Relaxed structures from a DFT study of interstitial As at the 30° Shockley partial in Si (Fd-3m)

They can include metastable forms and reference structures, such as a clean host or a free molecule. Learned potentials proposed many of the starting structures, and made any amorphous part.

The defect in the perfect supercell (AsSi576, charge +2, net moment 1 μB), relaxed in r2SCAN:
577
Lattice="20.0042 -18.8602 0 20.0042 18.8602 0 0 0 15.3993" pbc="T T T"
Si 20.004 -16.498 0.005
Si 22.227 -15.715 0.005
Si 15.558 -13.353 0.005
Si 22.224 -13.358 0.004
Si 17.781 -12.57 0.004
Si 24.447 -12.574 0.005
Si 11.113 -10.213 0.005
Si 17.779 -10.214 0.004
Si 24.44 -10.216 0.005
Si 13.336 -9.428 0.004
Si 20 -9.428 0.004
Si 26.661 -9.426 0.014
Si 13.335 -7.072 0.004
Si 19.999 -7.071 0.003
Si 8.892 -6.287 0.005
Si 15.557 -6.287 0.003
Si 22.22 -6.283 0.003
Si 8.891 -3.931 0.005
Si 15.558 -3.93 0.003
Si 22.222 -3.926 0.003
Si 28.888 -3.923 0.001
Si 35.576 -3.912 0.02
Si 4.449 -3.142 0.005
Si 11.114 -3.147 0.004
Si 17.78 -3.143 0.003
Si 24.442 -3.136 0.005
Si 31.099 -3.117 0.041
Si 4.446 -0.786 0.005
Si 11.114 -0.791 0.005
Si 17.781 -0.786 0.003
Si 24.446 -0.779 0.003
Si 31.117 -0.759 0.01
Si 37.79 -0.776 0.008
Si 0.005 0.005 0.006
Si 6.669 -0.003 0.005
Si 13.338 -0.012 0.006
Si 20.003 0.001 0.003
Si 26.666 0.011 0.006
Si 33.343 0.013 0.011
Si 13.341 2.343 0.011
Si 6.665 2.354 0.005
Si 20.005 2.358 0.004
Si 26.67 2.367 0.005
Si 33.341 2.37 0.007
Si 8.889 3.135 0.006
Si 15.56 3.137 0.005
Si 22.226 3.146 0.004
Si 28.893 3.151 0.006
Si 35.565 3.15 0.006
Si 8.886 5.492 0.008
Si 15.564 5.495 0.009
Si 22.229 5.502 0.005
Si 28.895 5.507 0.005
Si 11.11 6.268 0.011
Si 17.786 6.284 0.005
Si 24.45 6.29 0.004
Si 31.117 6.291 0.005
Si 11.113 8.625 0.036
Si 17.79 8.641 0.011
Si 24.452 8.647 0.005
Si 13.329 9.422 0.015
Si 20.011 9.431 0.006
Si 26.674 9.432 0.005
Si 20.018 11.788 0.013
Si 26.674 11.789 0.005
Si 15.592 12.594 0.016
Si 22.238 12.577 0.008
Si 22.231 14.933 0.007
Si 17.796 15.728 0.009
Si 13.388 11.778 0.103
Si 18.894 -15.712 1.93
Si 18.891 -13.356 1.929
Si 25.556 -13.362 1.929
Si 14.447 -12.569 1.93
Si 21.114 -12.571 1.929
Si 14.446 -10.213 1.929
Si 21.11 -10.214 1.929
Si 27.777 -10.22 1.932
Si 10.003 -9.428 1.93
Si 16.668 -9.429 1.929
Si 23.332 -9.428 1.929
Si 29.996 -9.429 1.943
Si 10.003 -7.072 1.93
Si 16.667 -7.072 1.927
Si 23.338 -7.071 1.921
Si 30.002 -7.074 1.913
Si 12.225 -6.287 1.929
Si 18.888 -6.285 1.926
Si 25.563 -6.282 1.918
Si 5.559 -3.929 1.93
Si 12.225 -3.931 1.929
Si 18.89 -3.928 1.927
Si 25.557 -3.925 1.926
Si 32.236 -3.911 1.945
Si 7.781 -3.145 1.93
Si 14.448 -3.148 1.929
Si 21.111 -3.14 1.927
Si 27.777 -3.135 1.926
Si 34.458 -3.129 1.94
Si 1.114 -0.782 1.931
Si 7.779 -0.788 1.93
Si 14.45 -0.792 1.93
Si 21.113 -0.783 1.928
Si 27.781 -0.777 1.926
Si 34.456 -0.772 1.934
Si 3.336 0.001 1.93
Si 10.002 -0.005 1.929
Si 16.67 -0.002 1.928
Si 23.334 0.005 1.928
Si 30.001 0.014 1.936
Si 36.679 0.009 1.933
Si 3.333 2.358 1.93
Si 10.002 2.352 1.93
Si 16.673 2.355 1.93
Si 23.337 2.362 1.929
Si 30.005 2.37 1.931
Si 36.675 2.365 1.931
Si 5.555 3.141 1.929
Si 12.225 3.133 1.93
Si 18.894 3.143 1.929
Si 25.558 3.151 1.928
Si 32.228 3.151 1.932
Si 12.229 5.49 1.933
Si 18.897 5.5 1.931
Si 25.561 5.507 1.929
Si 32.229 5.507 1.93
Si 7.775 6.283 1.931
Si 14.447 6.284 1.929
Si 21.118 6.288 1.93
Si 27.784 6.291 1.93
Si 14.456 8.644 1.939
Si 21.12 8.644 1.931
Si 27.784 8.647 1.93
Si 16.677 9.431 1.932
Si 23.342 9.432 1.93
Si 16.685 11.787 1.945
Si 23.344 11.789 1.933
Si 18.905 12.58 1.934
Si 25.566 12.575 1.931
Si 18.9 14.936 1.935
Si 21.122 15.721 1.932
Si 32.212 -6.266 1.963
Si 19.999 -7.071 3.849
Si 26.665 -7.073 3.844
Si 22.22 -6.283 3.843
Si 28.884 -6.278 3.826
Si 28.893 -3.921 3.847
Si 24.443 -3.137 3.849
Si 26.666 0.011 3.848
Si 20.004 -16.499 3.855
Si 22.227 -15.716 3.854
Si 15.558 -13.354 3.854
Si 22.223 -13.359 3.853
Si 17.781 -12.57 3.854
Si 24.446 -12.574 3.853
Si 11.113 -10.213 3.855
Si 17.779 -10.214 3.853
Si 24.442 -10.217 3.853
Si 13.336 -9.428 3.854
Si 20 -9.428 3.853
Si 26.663 -9.43 3.853
Si 13.335 -7.072 3.854
Si 8.893 -6.286 3.855
Si 15.558 -6.288 3.853
Si 8.892 -3.93 3.854
Si 15.559 -3.933 3.853
Si 22.222 -3.926 3.85
Si 35.571 -3.922 3.86
Si 4.449 -3.142 3.855
Si 11.114 -3.146 3.854
Si 17.78 -3.143 3.853
Si 31.112 -3.128 3.862
Si 4.446 -0.785 3.855
Si 11.114 -0.789 3.853
Si 17.782 -0.787 3.853
Si 24.446 -0.78 3.851
Si 31.118 -0.772 3.857
Si 37.789 -0.779 3.857
Si 0.003 0.004 3.855
Si 6.669 -0.002 3.854
Si 13.337 -0.006 3.853
Si 20.003 0.001 3.853
Si 33.341 0.01 3.858
Si 6.666 2.355 3.854
Si 13.339 2.351 3.854
Si 20.005 2.358 3.853
Si 26.67 2.367 3.852
Si 33.341 2.367 3.856
Si 8.889 3.138 3.853
Si 15.559 3.141 3.852
Si 22.227 3.146 3.854
Si 35.564 3.149 3.855
Si 28.892 3.151 3.856
Si 8.888 5.495 3.853
Si 15.563 5.499 3.853
Si 22.229 5.503 3.854
Si 28.895 5.507 3.855
Si 11.111 6.28 3.852
Si 17.784 6.286 3.854
Si 24.45 6.29 3.854
Si 31.117 6.291 3.855
Si 11.116 8.637 3.856
Si 17.788 8.643 3.857
Si 24.452 8.647 3.855
Si 13.335 9.43 3.858
Si 20.009 9.432 3.855
Si 26.674 9.432 3.855
Si 13.348 11.785 3.864
Si 20.011 11.788 3.858
Si 26.675 11.789 3.855
Si 15.565 12.582 3.86
Si 22.233 12.576 3.856
Si 22.231 14.933 3.856
Si 17.788 15.724 3.857
Si 30.012 -7.078 5.73
Si 18.893 -15.713 5.779
Si 18.891 -13.357 5.779
Si 25.555 -13.362 5.777
Si 14.447 -12.57 5.779
Si 21.113 -12.572 5.778
Si 14.447 -10.213 5.779
Si 21.109 -10.216 5.777
Si 27.776 -10.223 5.774
Si 10.002 -9.428 5.78
Si 16.669 -9.429 5.779
Si 23.331 -9.429 5.775
Si 29.995 -9.434 5.77
Si 10.003 -7.072 5.779
Si 16.669 -7.072 5.777
Si 23.321 -7.072 5.769
Si 12.225 -6.288 5.779
Si 18.891 -6.285 5.775
Si 25.538 -6.28 5.757
Si 32.225 -6.272 5.772
Si 5.558 -3.929 5.779
Si 12.225 -3.931 5.778
Si 18.891 -3.928 5.777
Si 25.552 -3.922 5.774
Si 32.233 -3.917 5.779
Si 7.781 -3.144 5.779
Si 14.448 -3.149 5.777
Si 21.112 -3.141 5.776
Si 27.77 -3.122 5.76
Si 34.455 -3.132 5.78
Si 1.113 -0.783 5.78
Si 7.779 -0.788 5.778
Si 14.45 -0.793 5.775
Si 21.114 -0.784 5.777
Si 27.778 -0.768 5.772
Si 34.454 -0.776 5.78
Si 3.336 0.001 5.779
Si 10.002 -0.005 5.778
Si 16.67 -0.002 5.777
Si 23.335 0.004 5.777
Si 30.002 0.011 5.779
Si 36.677 0.007 5.78
Si 3.332 2.358 5.779
Si 10.001 2.352 5.777
Si 16.673 2.355 5.776
Si 23.338 2.361 5.778
Si 30.006 2.368 5.78
Si 36.675 2.364 5.78
Si 5.555 3.141 5.778
Si 12.224 3.134 5.777
Si 18.894 3.143 5.778
Si 25.559 3.149 5.778
Si 32.229 3.15 5.78
Si 12.229 5.493 5.772
Si 18.897 5.5 5.778
Si 25.561 5.505 5.779
Si 32.229 5.507 5.78
Si 7.774 6.281 5.775
Si 14.449 6.282 5.777
Si 21.118 6.288 5.779
Si 27.784 6.29 5.78
Si 14.456 8.639 5.775
Si 21.12 8.644 5.779
Si 27.784 8.647 5.78
Si 16.675 9.431 5.78
Si 23.341 9.432 5.78
Si 16.68 11.788 5.78
Si 23.343 11.789 5.78
Si 18.901 12.579 5.781
Si 25.565 12.575 5.78
Si 18.898 14.935 5.781
Si 21.12 15.721 5.78
Si 28.82 -6.237 7.569
Si 20.003 -16.499 7.704
Si 22.226 -15.716 7.703
Si 15.558 -13.354 7.704
Si 22.222 -13.359 7.703
Si 17.781 -12.571 7.704
Si 24.445 -12.576 7.701
Si 11.113 -10.213 7.704
Si 17.779 -10.214 7.704
Si 24.437 -10.218 7.702
Si 13.336 -9.428 7.704
Si 20.001 -9.428 7.703
Si 26.659 -9.432 7.691
Si 13.336 -7.072 7.704
Si 19.998 -7.071 7.701
Si 26.627 -7.076 7.685
Si 8.892 -6.287 7.704
Si 15.559 -6.287 7.703
Si 22.219 -6.283 7.698
Si 8.891 -3.931 7.704
Si 15.559 -3.931 7.703
Si 22.221 -3.926 7.701
Si 28.883 -3.888 7.688
Si 35.57 -3.919 7.701
Si 4.449 -3.142 7.704
Si 11.114 -3.147 7.703
Si 17.78 -3.143 7.702
Si 24.442 -3.136 7.699
Si 31.112 -3.128 7.694
Si 4.445 -0.786 7.704
Si 11.114 -0.791 7.702
Si 17.782 -0.786 7.702
Si 24.446 -0.78 7.702
Si 31.117 -0.771 7.705
Si 37.789 -0.779 7.704
Si 0.003 0.004 7.704
Si 6.668 -0.003 7.703
Si 13.338 -0.013 7.699
Si 20.003 0.001 7.702
Si 26.666 0.01 7.7
Si 33.341 0.009 7.704
Si 13.342 2.341 7.694
Si 6.665 2.354 7.702
Si 20.005 2.358 7.703
Si 26.671 2.366 7.703
Si 33.341 2.366 7.705
Si 8.888 3.135 7.701
Si 15.561 3.135 7.702
Si 22.227 3.145 7.703
Si 28.894 3.148 7.705
Si 35.564 3.149 7.704
Si 8.884 5.493 7.697
Si 15.566 5.493 7.697
Si 22.229 5.502 7.704
Si 28.895 5.506 7.705
Si 11.108 6.27 7.695
Si 17.786 6.284 7.703
Si 24.45 6.289 7.704
Si 31.117 6.291 7.705
Si 11.13 8.629 7.675
Si 17.789 8.642 7.7
Si 24.451 8.646 7.704
Si 13.342 9.428 7.699
Si 20.011 9.432 7.705
Si 26.674 9.432 7.705
Si 13.355 11.781 7.677
Si 20.014 11.788 7.702
Si 26.674 11.788 7.705
Si 15.57 12.586 7.701
Si 22.235 12.577 7.704
Si 22.23 14.933 7.704
Si 17.789 15.725 7.705
Si 29.879 -6.986 9.524
Si 18.894 -15.713 9.629
Si 18.891 -13.356 9.629
Si 25.55 -13.364 9.628
Si 14.447 -12.57 9.629
Si 21.114 -12.572 9.628
Si 14.447 -10.213 9.629
Si 21.11 -10.215 9.628
Si 27.735 -10.229 9.635
Si 10.002 -9.428 9.629
Si 16.669 -9.429 9.628
Si 23.332 -9.428 9.627
Si 10.003 -7.072 9.629
Si 16.668 -7.072 9.628
Si 23.326 -7.071 9.624
Si 12.225 -6.287 9.628
Si 18.89 -6.285 9.627
Si 25.545 -6.277 9.62
Si 32.235 -6.259 9.575
Si 5.557 -3.93 9.629
Si 12.225 -3.931 9.628
Si 18.89 -3.928 9.627
Si 25.55 -3.921 9.626
Si 32.227 -3.889 9.631
Si 7.78 -3.147 9.629
Si 14.448 -3.147 9.628
Si 21.112 -3.14 9.627
Si 27.769 -3.127 9.619
Si 34.461 -3.129 9.624
Si 1.113 -0.782 9.629
Si 7.778 -0.79 9.628
Si 14.449 -0.791 9.627
Si 21.114 -0.784 9.627
Si 27.779 -0.771 9.625
Si 34.454 -0.771 9.63
Si 3.336 0 9.629
Si 10.001 -0.009 9.627
Si 16.67 -0.003 9.627
Si 23.335 0.004 9.627
Si 30.003 0.007 9.63
Si 36.679 0.008 9.629
Si 10 2.347 9.624
Si 3.33 2.357 9.628
Si 16.673 2.354 9.627
Si 23.337 2.361 9.628
Si 30.006 2.365 9.631
Si 36.675 2.365 9.629
Si 5.554 3.138 9.627
Si 12.23 3.111 9.618
Si 18.894 3.142 9.628
Si 25.559 3.148 9.628
Si 32.229 3.15 9.63
Si 12.242 5.463 9.596
Si 18.897 5.499 9.628
Si 25.561 5.505 9.629
Si 32.229 5.507 9.63
Si 7.772 6.271 9.622
Si 14.457 6.267 9.627
Si 21.118 6.287 9.629
Si 27.784 6.29 9.629
Si 14.469 8.626 9.602
Si 21.12 8.644 9.629
Si 27.784 8.647 9.629
Si 9.973 9.389 9.576
Si 16.686 9.427 9.632
Si 23.341 9.432 9.63
Si 16.692 11.784 9.611
Si 23.342 11.788 9.63
Si 18.911 12.58 9.628
Si 25.564 12.574 9.63
Si 18.899 14.937 9.627
Si 21.122 15.721 9.63
Si 31.34 -8.07 11.085
Si 28.843 -6.241 11.527
Si 11.113 6.124 11.544
Si 13.371 9.38 11.542
Si 20.005 -16.496 11.554
Si 22.228 -15.714 11.554
Si 15.558 -13.354 11.554
Si 22.223 -13.358 11.553
Si 17.781 -12.57 11.554
Si 24.446 -12.574 11.554
Si 11.113 -10.213 11.554
Si 17.779 -10.214 11.553
Si 24.435 -10.217 11.555
Si 13.336 -9.428 11.554
Si 20.001 -9.428 11.553
Si 26.655 -9.426 11.566
Si 13.335 -7.072 11.553
Si 20 -7.071 11.552
Si 26.636 -7.069 11.554
Si 8.892 -6.287 11.554
Si 15.558 -6.287 11.553
Si 22.221 -6.283 11.552
Si 8.891 -3.93 11.554
Si 15.558 -3.931 11.553
Si 22.221 -3.926 11.552
Si 28.874 -3.891 11.555
Si 35.579 -3.888 11.552
Si 4.447 -3.145 11.554
Si 11.114 -3.147 11.553
Si 17.78 -3.143 11.552
Si 24.442 -3.136 11.552
Si 31.103 -3.129 11.555
Si 4.442 -0.789 11.554
Si 11.113 -0.79 11.553
Si 17.782 -0.786 11.553
Si 24.446 -0.78 11.552
Si 31.119 -0.767 11.561
Si 37.793 -0.769 11.555
Si 0.008 0.008 11.555
Si 6.665 -0.011 11.553
Si 13.337 -0.009 11.553
Si 20.003 0.001 11.552
Si 26.667 0.008 11.552
Si 33.343 0.011 11.555
Si 6.656 2.344 11.553
Si 13.341 2.347 11.552
Si 20.005 2.358 11.553
Si 26.671 2.365 11.553
Si 33.341 2.368 11.555
Si 8.881 3.114 11.552
Si 15.561 3.135 11.554
Si 22.227 3.145 11.553
Si 28.893 3.15 11.555
Si 35.565 3.149 11.555
Si 8.856 5.467 11.552
Si 15.567 5.493 11.554
Si 22.229 5.502 11.554
Si 28.895 5.507 11.554
Si 17.788 6.282 11.554
Si 24.45 6.29 11.554
Si 31.117 6.291 11.554
Si 11.076 8.468 11.61
Si 17.792 8.639 11.555
Si 24.452 8.646 11.554
Si 20.012 9.43 11.556
Si 26.674 9.432 11.554
Si 13.453 11.835 11.56
Si 20.012 11.787 11.555
Si 26.674 11.789 11.554
Si 15.678 12.624 11.565
Si 22.233 12.575 11.555
Si 22.229 14.932 11.555
Si 17.803 15.736 11.555
Si 29.996 -7.112 13.409
Si 18.895 -15.712 13.479
Si 18.891 -13.355 13.479
Si 25.552 -13.366 13.479
Si 14.447 -12.569 13.479
Si 21.114 -12.571 13.479
Si 14.446 -10.213 13.478
Si 21.109 -10.215 13.479
Si 27.753 -10.23 13.49
Si 10.002 -9.428 13.479
Si 16.669 -9.428 13.478
Si 23.331 -9.427 13.481
Si 10.002 -7.072 13.479
Si 16.668 -7.072 13.477
Si 23.328 -7.071 13.478
Si 12.224 -6.287 13.478
Si 18.89 -6.285 13.477
Si 25.548 -6.277 13.485
As 32.276 -6.227 13.542
Si 5.558 -3.93 13.479
Si 12.225 -3.93 13.478
Si 18.891 -3.928 13.477
Si 25.551 -3.921 13.478
Si 32.236 -3.814 13.507
Si 7.78 -3.146 13.479
Si 14.447 -3.147 13.478
Si 21.112 -3.14 13.477
Si 27.769 -3.125 13.488
Si 34.483 -3.12 13.49
Si 1.113 -0.782 13.48
Si 7.778 -0.79 13.479
Si 14.449 -0.791 13.478
Si 21.114 -0.783 13.477
Si 27.778 -0.769 13.48
Si 34.456 -0.761 13.483
Si 3.336 0 13.479
Si 10.002 -0.009 13.479
Si 16.67 -0.003 13.478
Si 23.335 0.004 13.478
Si 30.001 0.012 13.483
Si 36.683 0.011 13.482
Si 9.999 2.348 13.481
Si 3.331 2.357 13.479
Si 16.673 2.354 13.479
Si 23.338 2.361 13.478
Si 30.005 2.369 13.48
Si 36.675 2.367 13.48
Si 5.554 3.137 13.479
Si 12.229 3.114 13.483
Si 18.894 3.142 13.478
Si 25.559 3.149 13.478
Si 32.229 3.15 13.48
Si 12.239 5.468 13.503
Si 18.898 5.499 13.48
Si 25.561 5.505 13.479
Si 32.229 5.507 13.479
Si 7.773 6.273 13.483
Si 14.453 6.27 13.479
Si 21.119 6.287 13.479
Si 27.783 6.29 13.479
Si 14.464 8.631 13.508
Si 21.121 8.644 13.481
Si 27.784 8.647 13.479
Si 9.985 9.375 13.514
Si 16.685 9.426 13.48
Si 23.342 9.432 13.48
Si 16.704 11.78 13.505
Si 23.342 11.788 13.48
Si 18.919 12.58 13.487
Si 25.564 12.574 13.479
Si 18.9 14.937 13.483
Si 21.123 15.721 13.481
Si 26.683 -7.07 15.391
Si 28.914 -6.28 15.38
